Simulation summary

Compound, Symmetry, System, Theory, Remark, Result
ordered Ga0.875Al0.125Te0.25Se0.75, P3m1, "As dopant on a Se site (As(Se)) (site 5 of 6), site fraction 1/18", LDA, -, theoretical widest gap near the Fermi level 0.254 eV; theoretical gap between filled and empty levels 0.000 eV
BaAu, Pnma, "(100) surface, 16.5 Å film", optB88-vdW, -, density of states within about 0.2 eV of the Fermi level 0.710 states/eV per atom
TiSi3TaC5, P3m1, -, r2SCAN+D3(BJ)+SOC, -, density of states within about 0.4 eV of the Fermi level 0.188 states/eV per atom
AlB2N2P, P3m1, -, TASK, "doubtful: the k-mesh, or the interpolation on it, may be too coarse", density of states within about 0.4 eV of the Fermi level 0.055 states/eV per atom
Zn3GeSb4, I-42m, "neutral Zn self-interstitial (Zn(i)), 32-atom cell, μ_i = μ_i(pure element)", SCAN+rVV10, doubtful: it includes the strain energy of another functional's geometry, formation energy -0.22 eV
TaNb2Mo3, Amm2, "(010)-oriented surface, d_slab = 9.6 Å", PBEsol, -, surface energy 3.40 J/m2
PtNiCu3, Imm2, "(010)-oriented surface, d_slab = 5.3 Å", r2SCAN, -, density of states within about 0.2 eV of the Fermi level 0.684 states/eV per atom; spin polarisation near the Fermi level -27.22 %; largest spin moment on one atom 0.836 μB
CuF3, C2/m, "atomically thin sheet, 1L", HSE06+D3, -, mean distance to the nearest neighbour 1.896 Å; height between the outermost atoms 2.041 Å; lattice constant a 5.013 Å
ScAu8Ga2, C2/m, "(001)-oriented surface, d_slab = 13.0 Å", HSE06, doubtful: it includes the strain energy of another functional's geometry, surface energy 0.81 J/m2
AgPdAuSn4, P2/m, -, HSE06, doubtful: it includes the strain energy of another functional's geometry, formation energy -0.19 eV/atom
Ti2NbIn, P4/mmm, "(110)-oriented surface, d_slab = 7.1 Å", MS1, -, density of states within about 0.2 eV of the Fermi level 1.236 states/eV per atom
LaYO3, P-6m2, "neutral vacancy on the Y sublattice (V(Y)), 45-atom supercell", r2SCAN, -, net spin moment of the cell 3 μB; largest spin moment on one atom 0.153 μB
Ta5W, Cmmm, "(010)-oriented surface, d_slab = 13.8 Å", HISS, -, density of states within about 0.2 eV of the Fermi level 0.944 states/eV per atom
YAlCO, R-3m, "(11-20)-oriented surface, d_slab = 8.6 Å", N12, -, theoretical band gap 0.71 eV
Na2FeSe2, Ibam, "neutral vacancy on the Se sublattice (V(Se)), 30-atom supercell", r2SCAN, not the ground state, theoretical widest gap near the Fermi level 0.623 eV; theoretical gap between filled and empty levels 0.623 eV
Hf3Pd4Ge2Si2, C2/m, "neutral Si-on-Pd antisite defect (Si(Pd)), 33-atom supercell", vdW-DF-C09, -, density of states within about 0.4 eV of the Fermi level 0.393 states/eV per atom